Relaxed structures from a DFT study of P on Ge's site next to Sb on Ge's site in Ge (Fd-3m)

They can include metastable forms and reference structures, such as a clean host or a free molecule. Learned potentials proposed many of the starting structures, and made any amorphous part.

A periodic cell (Ge214PSb, charge +2), relaxed in HSE06:
216
Lattice="-16.9712 0.0001 0 -0.0001 16.9732 0 0 0 -16.9735" pbc="T T T"
Ge -16.25 0.699 -16.253
Ge -10.603 0.707 -16.262
Ge -13.441 3.528 -16.256
Ge -7.785 3.538 -16.263
Ge -16.257 6.373 -16.26
Ge -10.61 6.362 -16.264
Ge -4.951 6.371 -16.263
Ge -13.431 9.191 -16.264
Ge -7.775 9.197 -16.264
Ge -2.121 9.19 -16.262
Ge -16.258 12.001 -16.261
Ge -10.604 12.019 -16.264
Ge -4.942 12.028 -16.256
Ge -13.414 14.846 -16.261
Ge -7.786 14.845 -16.26
Ge -2.113 14.838 -16.253
Ge -4.995 0.688 -16.23
Ge -2.102 3.581 -16.23
Ge -14.848 4.952 -14.85
Ge -6.366 13.436 -14.85
Ge -12.017 2.12 -14.85
Ge -6.386 2.132 -14.828
Ge -0.727 2.111 -14.844
Ge -9.195 4.953 -14.848
Ge -3.546 4.973 -14.828
Ge -12.019 7.778 -14.85
Ge -6.367 7.782 -14.848
Ge -0.706 7.781 -14.847
Ge -14.84 10.598 -14.842
Ge -9.191 10.606 -14.85
Ge -3.534 10.604 -14.85
Ge -12.011 13.428 -14.842
Ge -0.674 13.427 -14.841
Ge -14.839 16.233 -14.841
Ge -9.194 16.265 -14.847
Ge -3.524 16.286 -14.844
Ge -13.438 0.714 -13.44
Ge -7.789 0.704 -13.425
Ge -2.122 0.709 -13.411
Ge -16.253 3.528 -13.443
Ge -10.607 3.538 -13.434
Ge -4.953 3.539 -13.428
Ge -13.432 6.366 -13.435
Ge -7.78 6.366 -13.435
Ge -2.117 6.375 -13.425
Ge -16.261 9.191 -13.433
Ge -10.605 9.192 -13.435
Ge -4.951 9.194 -13.434
Ge -13.431 12.018 -13.433
Ge -7.779 12.02 -13.435
Ge -2.127 12.025 -13.44
Ge -16.258 14.846 -13.416
Ge -10.604 14.849 -13.433
Ge -4.942 14.841 -13.443
Ge -14.847 2.12 -12.019
Ge -9.197 2.123 -12.017
Ge -3.542 2.128 -12.012
Ge -0.707 4.944 -12.028
Ge -12.019 4.952 -12.021
Ge -6.368 4.955 -12.018
Ge -14.847 7.778 -12.021
Ge -9.192 7.779 -12.021
Ge -3.537 7.784 -12.017
Ge -12.017 10.605 -12.019
Ge -6.365 10.607 -12.021
Ge -0.702 10.612 -12.027
Ge -14.84 13.428 -12.013
Ge -9.191 13.435 -12.021
Ge -3.534 13.435 -12.019
Ge -12.025 16.262 -12.027
Ge -6.358 16.266 -12.028
Ge -0.704 16.263 -12.011
Ge -16.259 0.707 -10.605
Ge -10.611 0.706 -10.612
Ge -4.953 0.706 -10.606
Ge -13.432 3.538 -10.608
Ge -7.781 3.538 -10.607
Ge -2.12 3.539 -10.606
Ge -16.262 6.362 -10.612
Ge -10.606 6.366 -10.608
Ge -4.951 6.368 -10.607
Ge -13.433 9.192 -10.607
Ge -7.779 9.193 -10.608
Ge -2.12 9.198 -10.612
Ge -16.261 12.019 -10.606
Ge -10.605 12.021 -10.607
Ge -4.951 12.02 -10.608
Ge -13.431 14.849 -10.606
Ge -7.775 14.849 -10.612
Ge -2.121 14.847 -10.605
Ge -12.016 2.123 -9.199
Ge -6.367 2.121 -9.196
Ge -0.703 2.124 -9.198
Ge -14.846 4.953 -9.196
Ge -9.192 4.952 -9.194
Ge -3.535 4.954 -9.196
Ge -12.019 7.779 -9.194
Ge -6.366 7.779 -9.194
Ge -0.704 7.783 -9.198
Ge -14.847 10.606 -9.193
Ge -9.192 10.606 -9.194
Ge -3.537 10.603 -9.199
Ge -12.019 13.435 -9.193
Ge -6.367 13.433 -9.196
Ge -0.706 13.432 -9.196
Ge -14.845 16.265 -9.196
Ge -9.196 16.263 -9.198
Ge -3.538 16.263 -9.198
Ge -13.423 0.704 -7.79
Ge -7.783 0.709 -7.785
Ge -2.121 0.707 -7.794
Ge -16.261 3.538 -7.786
Ge -10.605 3.538 -7.782
Ge -4.955 3.541 -7.785
Ge -13.433 6.366 -7.781
Ge -7.78 6.366 -7.781
Ge -2.123 6.37 -7.785
Ge -16.262 9.197 -7.776
Ge -10.606 9.193 -7.78
Ge -4.951 9.192 -7.782
Ge -13.432 12.02 -7.78
Ge -7.78 12.02 -7.781
Ge -2.117 12.011 -7.79
Ge -16.257 14.845 -7.787
Ge -10.61 14.849 -7.776
Ge -4.951 14.849 -7.786
Ge -14.825 2.132 -6.387
Ge -9.194 2.121 -6.368
Ge -3.534 2.12 -6.383
Ge -12.016 4.955 -6.369
Ge -6.366 4.952 -6.367
Ge -0.697 4.96 -6.375
Ge -14.846 7.782 -6.368
Ge -9.192 7.779 -6.367
Ge -3.535 7.781 -6.368
Ge -12.019 10.607 -6.366
Ge -6.368 10.603 -6.369
Ge -0.707 10.613 -6.359
Ge -14.848 13.436 -6.367
Ge -9.195 13.433 -6.368
Ge -3.546 13.413 -6.387
Ge -12.026 16.266 -6.359
Ge -6.374 16.256 -6.375
Ge -0.707 16.266 -6.387
Ge -16.227 0.688 -4.996
Ge -10.605 0.706 -4.954
Ge -4.972 0.732 -4.973
Ge -13.426 3.54 -4.954
Ge -7.784 3.541 -4.956
Ge -2.146 3.558 -4.973
Ge -16.261 6.372 -4.952
Ge -10.605 6.368 -4.952
Ge -4.955 6.371 -4.956
Ge -13.432 9.194 -4.952
Ge -7.781 9.192 -4.952
Ge -2.12 9.192 -4.954
Ge -10.607 12.02 -4.952
Ge -4.953 12.013 -4.954
Ge -7.785 14.849 -4.952
Ge -2.102 14.815 -4.996
Ge -16.253 12.028 -4.943
Ge -13.441 14.841 -4.943
Ge -0.582 2.218 -3.633
Ge -3.632 16.141 -3.633
Ge -12.01 2.128 -3.543
Ge -6.382 2.12 -3.535
Ge -14.825 4.973 -3.547
Ge -9.194 4.954 -3.536
Ge -3.534 4.969 -3.534
Ge -12.016 7.784 -3.537
Ge -6.367 7.781 -3.536
Ge -0.703 7.784 -3.539
Ge -14.847 10.604 -3.535
Ge -9.197 10.603 -3.537
Ge -3.542 10.597 -3.543
Ge -12.017 13.435 -3.535
Ge -6.386 13.413 -3.547
Ge -0.727 13.429 -3.525
Ge -14.842 16.286 -3.525
Ge -9.197 16.263 -3.539
Ge -13.409 0.709 -2.123
Ge -7.793 0.707 -2.122
Sb -2.107 0.693 -2.108
Ge -10.605 3.539 -2.121
Ge -16.227 3.581 -2.103
Ge -4.972 3.558 -2.146
Ge -13.423 6.375 -2.118
Ge -7.783 6.37 -2.123
Ge -2.121 6.379 -2.122
Ge -16.259 9.191 -2.122
Ge -10.611 9.198 -2.12
Ge -4.953 9.192 -2.121
Ge -13.438 12.025 -2.128
Ge -7.789 12.011 -2.118
Ge -2.123 11.997 -2.123
Ge -16.25 14.838 -2.113
Ge -10.604 14.847 -2.122
Ge -4.995 14.815 -2.103
Ge -14.842 2.111 -0.727
Ge -9.197 2.125 -0.704
Ge -12.026 4.944 -0.707
Ge -6.374 4.96 -0.697
Ge -0.707 4.972 -0.707
Ge -14.845 7.781 -0.706
Ge -9.196 7.783 -0.704
Ge -3.538 7.784 -0.704
Ge -12.025 10.612 -0.703
Ge -6.358 10.613 -0.707
Ge -0.704 10.596 -0.704
Ge -14.839 13.427 -0.674
Ge -9.194 13.432 -0.706
Ge -3.524 13.429 -0.727
Ge -12.009 16.263 -0.704
Ge -6.386 16.266 -0.707
Ge -3.632 2.218 -0.583
P -0.633 16.192 -0.633

A periodic cell (Ge214PSb, charge +1, net moment 0.5 μB), relaxed in HSE06:
216
Lattice="-16.9712 0.0001 0 -0.0001 16.9732 0 0 0 -16.9735" pbc="T T T"
P -16.962 9.892 -16.964
Ge -16.266 0.707 -16.268
Ge -10.612 0.702 -16.267
Ge -4.954 0.712 -16.268
Ge -13.432 3.53 -16.262
Ge -7.773 3.541 -16.267
Ge -2.121 3.538 -16.264
Ge -16.257 6.369 -16.259
Ge -10.601 6.361 -16.262
Ge -4.928 6.387 -16.267
Ge -13.439 9.187 -16.259
Ge -7.778 9.196 -16.268
Ge -10.609 12.023 -16.264
Ge -4.962 12.044 -16.276
Ge -13.457 14.829 -16.267
Ge -7.783 14.855 -16.268
Ge -2.142 14.864 -16.276
Ge -2.095 9.164 -16.236
Ge -16.234 11.996 -16.236
Ge -6.365 2.121 -14.851
Ge -0.705 2.12 -14.851
Ge -6.358 7.782 -14.855
Ge -9.191 10.607 -14.851
Ge -3.52 10.637 -14.876
Ge -0.736 13.422 -14.876
Ge -14.852 16.26 -14.855
Ge -9.192 16.267 -14.851
Ge -12.019 2.114 -14.848
Ge -14.847 4.944 -14.85
Ge -9.185 4.949 -14.848
Ge -3.53 4.95 -14.845
Ge -0.716 7.73 -14.803
Ge -12.014 7.777 -14.85
Ge -14.8 10.618 -14.803
Ge -12.02 13.432 -14.845
Ge -6.372 13.441 -14.848
Ge -3.54 16.274 -14.849
Ge -4.927 9.195 -13.458
Ge -16.265 14.829 -13.459
Ge -13.435 0.698 -13.436
Ge -7.78 0.709 -13.439
Ge -2.119 0.707 -13.436
Ge -16.26 3.53 -13.433
Ge -10.606 3.536 -13.437
Ge -4.951 3.535 -13.441
Ge -2.118 6.322 -13.394
Ge -13.435 6.364 -13.436
Ge -7.77 6.365 -13.436
Ge -16.257 9.187 -13.441
Ge -10.601 9.19 -13.433
Ge -13.392 12.02 -13.394
Ge -7.778 12.02 -13.436
Ge -2.119 12.02 -13.426
Ge -10.606 14.853 -13.441
Ge -4.952 14.854 -13.439
Ge -14.845 2.115 -12.022
Ge -9.191 2.121 -12.022
Ge -3.532 2.122 -12.024
Ge -12.019 4.949 -12.022
Ge -6.358 4.948 -12.021
Ge -0.698 4.921 -11.994
Ge -14.847 7.777 -12.017
Ge -9.185 7.775 -12.022
Ge -3.53 7.772 -12.023
Ge -11.992 10.599 -11.994
Ge -6.35 10.604 -12.034
Ge -0.696 10.597 -12.021
Ge -14.843 13.432 -12.023
Ge -9.193 13.434 -12.024
Ge -3.536 13.438 -12.024
Ge -12.019 16.26 -12.021
Ge -6.365 16.267 -12.024
Ge -0.703 16.252 -12.034
Ge -16.265 0.702 -10.613
Ge -10.609 0.708 -10.61
Ge -4.952 0.712 -10.614
Ge -13.435 3.536 -10.607
Ge -7.779 3.538 -10.61
Ge -2.122 3.522 -10.594
Ge -16.26 6.361 -10.602
Ge -10.606 6.365 -10.607
Ge -4.951 6.369 -10.607
Ge -13.432 9.19 -10.602
Ge -7.773 9.195 -10.613
Ge -2.121 9.192 -10.61
Ge -16.262 12.023 -10.61
Ge -10.593 12.023 -10.594
Ge -4.95 12.023 -10.611
Ge -13.44 14.853 -10.607
Ge -7.783 14.854 -10.614
Ge -2.122 14.852 -10.611
Ge -12.02 2.121 -9.193
Ge -6.363 2.123 -9.195
Ge -0.703 2.115 -9.188
Ge -14.845 4.949 -9.187
Ge -9.191 4.949 -9.193
Ge -3.532 4.951 -9.195
Ge -12.019 7.775 -9.187
Ge -6.365 7.778 -9.194
Ge -0.705 7.778 -9.193
Ge -14.848 10.607 -9.193
Ge -9.186 10.604 -9.188
Ge -3.535 10.607 -9.197
Ge -12.022 13.434 -9.195
Ge -6.368 13.437 -9.201
Ge -0.705 13.437 -9.197
Ge -14.848 16.267 -9.194
Ge -9.193 16.265 -9.195
Ge -3.535 16.27 -9.201
Ge -13.438 0.709 -7.781
Ge -7.782 0.711 -7.783
Ge -2.125 0.712 -7.783
Ge -16.265 3.542 -7.773
Ge -10.609 3.538 -7.78
Ge -4.952 3.542 -7.783
Ge -13.435 6.365 -7.77
Ge -7.78 6.367 -7.781
Ge -2.119 6.364 -7.779
Ge -16.266 9.196 -7.779
Ge -10.612 9.195 -7.773
Ge -4.953 9.196 -7.784
Ge -13.435 12.021 -7.779
Ge -7.783 12.026 -7.783
Ge -2.123 12.024 -7.785
Ge -16.267 14.855 -7.784
Ge -10.613 14.854 -7.783
Ge -4.958 14.86 -7.794
Ge -14.848 2.121 -6.367
Ge -9.193 2.123 -6.365
Ge -3.535 2.129 -6.37
Ge -12.018 4.948 -6.359
Ge -6.365 4.952 -6.366
Ge -0.703 4.961 -6.351
Ge -14.852 7.782 -6.359
Ge -9.192 7.778 -6.367
Ge -3.54 7.775 -6.373
Ge -12.032 10.604 -6.351
Ge -6.373 10.608 -6.375
Ge -0.709 10.611 -6.366
Ge -14.845 13.441 -6.373
Ge -9.199 13.437 -6.37
Ge -3.543 13.445 -6.385
Ge -12.022 16.267 -6.366
Ge -6.367 16.269 -6.369
Ge -0.707 16.275 -6.375
Ge -16.267 0.712 -4.954
Ge -10.613 0.712 -4.953
Ge -4.959 0.722 -4.959
Ge -13.44 3.535 -4.951
Ge -7.783 3.542 -4.953
Ge -2.122 3.539 -4.951
Ge -10.606 6.369 -4.951
Ge -4.952 6.367 -4.952
Ge -7.783 9.196 -4.954
Ge -2.142 9.204 -4.962
Ge -16.274 12.044 -4.962
Ge -10.61 12.023 -4.951
Ge -4.98 12.051 -4.981
Ge -13.437 14.854 -4.952
Ge -7.793 14.86 -4.959
Ge -2.149 14.882 -4.98
Ge -16.265 6.387 -4.927
Ge -13.457 9.195 -4.927
Ge -3.588 10.619 -3.589
Ge -0.718 13.489 -3.589
Ge -12.022 2.122 -3.533
Ge -6.368 2.129 -3.536
Ge -0.705 2.125 -3.536
Ge -14.843 4.95 -3.532
Ge -9.193 4.951 -3.533
Ge -3.537 4.951 -3.538
Ge -12.02 7.773 -3.532
Ge -6.372 7.776 -3.541
Ge -0.736 7.803 -3.521
Ge -14.873 10.638 -3.521
Ge -9.195 10.607 -3.536
Ge -12.021 13.438 -3.538
Ge -6.384 13.445 -3.544
Ge -14.846 16.274 -3.541
Ge -9.199 16.271 -3.536
Ge -3.543 16.286 -3.544
Ge -13.435 0.707 -2.119
Ge -7.783 0.712 -2.125
Ge -2.123 0.714 -2.123
Ge -16.262 3.538 -2.121
Ge -10.593 3.522 -2.122
Ge -4.95 3.539 -2.122
Ge -13.392 6.321 -2.118
Ge -7.778 6.364 -2.119
Ge -2.119 6.354 -2.119
Ge -16.234 9.164 -2.094
Ge -10.609 9.192 -2.121
Ge -4.962 9.204 -2.142
Ge -13.425 12.021 -2.119
Ge -7.785 12.024 -2.123
Ge -16.274 14.864 -2.142
Ge -10.61 14.852 -2.122
Ge -4.98 14.882 -2.149
Sb -1.953 11.855 -1.954
Ge -14.848 2.12 -0.706
Ge -9.186 2.115 -0.703
Ge -3.535 2.125 -0.706
Ge -11.991 4.921 -0.699
Ge -0.696 4.948 -0.697
Ge -6.35 4.961 -0.703
Ge -14.8 7.73 -0.717
Ge -9.191 7.778 -0.706
Ge -3.52 7.803 -0.737
Ge -12.019 10.597 -0.697
Ge -6.364 10.611 -0.71
Ge -14.873 13.422 -0.737
Ge -9.195 13.437 -0.706
Ge -3.587 13.489 -0.719
Ge -12.031 16.252 -0.703
Ge -6.373 16.275 -0.708
Ge -0.709 16.267 -0.71

A periodic cell (Ge214PSb), relaxed in HSE06:
216
Lattice="-16.9712 0.0001 0 -0.0001 16.9732 0 0 0 -16.9735" pbc="T T T"
P -16.963 15.551 -16.966
Ge -10.611 0.71 -16.267
Ge -4.964 0.731 -16.28
Ge -13.46 3.516 -16.27
Ge -7.785 3.542 -16.272
Ge -2.145 3.55 -16.28
Ge -16.269 6.367 -16.271
Ge -10.615 6.362 -16.27
Ge -4.956 6.372 -16.272
Ge -13.434 9.19 -16.265
Ge -7.775 9.202 -16.27
Ge -2.124 9.198 -16.267
Ge -16.259 12.028 -16.261
Ge -10.603 12.022 -16.265
Ge -4.93 12.047 -16.27
Ge -13.441 14.847 -16.261
Ge -7.781 14.856 -16.271
Ge -16.235 0.682 -16.237
Ge -2.096 14.822 -16.237
Ge -6.375 2.13 -14.852
Ge -0.74 2.11 -14.88
Ge -14.856 4.949 -14.859
Ge -9.196 4.955 -14.855
Ge -3.543 4.962 -14.852
Ge -12.024 7.776 -14.851
Ge -6.369 7.783 -14.855
Ge -0.709 7.782 -14.854
Ge -14.851 10.605 -14.853
Ge -9.189 10.611 -14.851
Ge -12.018 13.438 -14.853
Ge -6.362 13.444 -14.859
Ge -9.195 16.268 -14.854
Ge -3.523 16.299 -14.88
Ge -12.025 2.12 -14.849
Ge -3.534 10.612 -14.849
Ge -0.719 13.391 -14.806
Ge -14.804 16.278 -14.806
Ge -16.267 3.516 -13.462
Ge -4.93 14.855 -13.462
Ge -13.395 0.706 -13.397
Ge -7.78 0.708 -13.439
Ge -2.121 0.707 -13.429
Ge -10.609 3.54 -13.445
Ge -4.954 3.541 -13.442
Ge -13.437 6.359 -13.439
Ge -7.782 6.369 -13.442
Ge -2.122 6.367 -13.439
Ge -16.262 9.19 -13.436
Ge -10.609 9.196 -13.44
Ge -4.953 9.196 -13.445
Ge -13.437 12.025 -13.439
Ge -7.772 12.025 -13.439
Ge -2.12 11.982 -13.397
Ge -16.259 14.847 -13.443
Ge -10.603 14.85 -13.436
Ge -14.847 2.12 -12.027
Ge -9.197 2.122 -12.028
Ge -3.54 2.127 -12.027
Ge -12.023 4.948 -12.025
Ge -0.707 4.94 -12.037
Ge -6.369 4.955 -12.028
Ge -14.849 7.776 -12.025
Ge -9.195 7.782 -12.026
Ge -3.536 7.784 -12.028
Ge -12.024 10.611 -12.026
Ge -6.362 10.61 -12.025
Ge -0.702 10.583 -11.997
Ge -14.851 13.438 -12.02
Ge -9.189 13.437 -12.025
Ge -3.534 13.434 -12.027
Ge -11.996 16.261 -11.997
Ge -6.354 16.266 -12.037
Ge -0.7 16.259 -12.025
Ge -16.265 0.71 -10.613
Ge -10.595 0.71 -10.597
Ge -4.953 0.711 -10.614
Ge -13.443 3.54 -10.611
Ge -7.785 3.541 -10.617
Ge -2.125 3.539 -10.614
Ge -16.267 6.362 -10.616
Ge -10.611 6.368 -10.613
Ge -4.955 6.372 -10.617
Ge -13.438 9.196 -10.61
Ge -7.782 9.198 -10.613
Ge -2.124 9.182 -10.597
Ge -16.262 12.022 -10.605
Ge -10.609 12.025 -10.61
Ge -4.953 12.03 -10.611
Ge -13.434 14.85 -10.605
Ge -7.775 14.855 -10.616
Ge -2.124 14.853 -10.613
Ge -12.026 2.122 -9.198
Ge -6.373 2.125 -9.205
Ge -0.71 2.125 -9.201
Ge -14.853 4.955 -9.198
Ge -9.198 4.954 -9.199
Ge -3.539 4.959 -9.205
Ge -12.024 7.782 -9.197
Ge -6.368 7.785 -9.199
Ge -0.707 7.777 -9.192
Ge -14.849 10.611 -9.191
Ge -9.195 10.611 -9.197
Ge -3.536 10.613 -9.198
Ge -12.024 13.437 -9.191
Ge -6.369 13.44 -9.198
Ge -0.709 13.439 -9.197
Ge -14.852 16.268 -9.197
Ge -9.19 16.266 -9.192
Ge -3.539 16.269 -9.201
Ge -13.437 0.708 -7.782
Ge -7.785 0.713 -7.787
Ge -2.126 0.712 -7.788
Ge -16.269 3.542 -7.787
Ge -10.616 3.541 -7.787
Ge -4.961 3.548 -7.797
Ge -13.44 6.369 -7.784
Ge -7.785 6.371 -7.786
Ge -2.127 6.372 -7.787
Ge -16.267 9.202 -7.777
Ge -10.611 9.198 -7.783
Ge -4.955 9.203 -7.787
Ge -13.437 12.025 -7.773
Ge -7.783 12.028 -7.784
Ge -2.122 12.025 -7.782
Ge -16.269 14.856 -7.782
Ge -10.615 14.855 -7.777
Ge -4.956 14.857 -7.787
Ge -14.85 2.13 -6.376
Ge -9.204 2.125 -6.374
Ge -3.548 2.134 -6.389
Ge -12.026 4.955 -6.37
Ge -6.371 4.958 -6.372
Ge -0.711 4.964 -6.379
Ge -14.853 7.783 -6.37
Ge -9.198 7.785 -6.369
Ge -3.539 7.79 -6.374
Ge -12.023 10.61 -6.363
Ge -6.369 10.613 -6.37
Ge -0.707 10.623 -6.355
Ge -14.857 13.444 -6.363
Ge -9.196 13.44 -6.37
Ge -3.543 13.438 -6.376
Ge -12.036 16.266 -6.355
Ge -6.378 16.271 -6.379
Ge -0.714 16.272 -6.369
Ge -16.277 0.731 -4.964
Ge -10.613 0.711 -4.954
Ge -4.983 0.737 -4.984
Ge -13.44 3.541 -4.955
Ge -7.796 3.548 -4.962
Ge -2.151 3.569 -4.984
Ge -16.269 6.372 -4.957
Ge -10.616 6.372 -4.956
Ge -4.961 6.383 -4.962
Ge -13.443 9.196 -4.954
Ge -7.786 9.203 -4.956
Ge -2.125 9.2 -4.954
Ge -10.609 12.03 -4.954
Ge -4.955 12.027 -4.955
Ge -7.785 14.857 -4.957
Ge -2.145 14.865 -4.964
Ge -16.267 12.047 -4.931
Ge -13.46 14.855 -4.931
Ge -0.724 2.178 -3.592
Ge -3.592 16.283 -3.593
Ge -12.025 2.127 -3.541
Ge -6.388 2.134 -3.549
Ge -14.85 4.962 -3.544
Ge -9.204 4.959 -3.54
Ge -3.548 4.975 -3.549
Ge -12.026 7.784 -3.537
Ge -6.373 7.79 -3.54
Ge -0.71 7.786 -3.54
Ge -14.847 10.612 -3.535
Ge -9.197 10.613 -3.537
Ge -3.541 10.612 -3.541
Ge -12.025 13.434 -3.535
Ge -6.375 13.438 -3.544
Ge -0.74 13.466 -3.524
Ge -14.878 16.299 -3.524
Ge -9.199 16.269 -3.54
Ge -4.983 3.569 -2.152
Ge -13.427 0.707 -2.122
Ge -7.787 0.712 -2.126
Ge -10.613 3.539 -2.125
Ge -16.277 3.55 -2.146
Ge -13.437 6.367 -2.122
Ge -7.786 6.372 -2.128
Ge -2.126 6.373 -2.126
Ge -16.265 9.198 -2.124
Ge -10.595 9.182 -2.125
Ge -4.953 9.2 -2.125
Ge -13.395 11.982 -2.121
Ge -7.78 12.025 -2.122
Ge -2.121 12.015 -2.122
Ge -16.235 14.822 -2.097
Ge -10.611 14.853 -2.124
Ge -4.964 14.865 -2.146
Sb -1.955 0.541 -1.955
Ge -14.878 2.11 -0.74
Ge -9.199 2.125 -0.71
Ge -3.592 2.178 -0.724
Ge -12.035 4.94 -0.707
Ge -6.378 4.964 -0.712
Ge -0.713 4.955 -0.714
Ge -14.852 7.782 -0.709
Ge -9.19 7.777 -0.707
Ge -3.539 7.786 -0.71
Ge -11.996 10.583 -0.702
Ge -6.354 10.623 -0.707
Ge -0.7 10.61 -0.7
Ge -14.804 13.392 -0.719
Ge -9.195 13.439 -0.709
Ge -3.523 13.466 -0.74
Ge -12.023 16.259 -0.7
Ge -6.368 16.273 -0.714
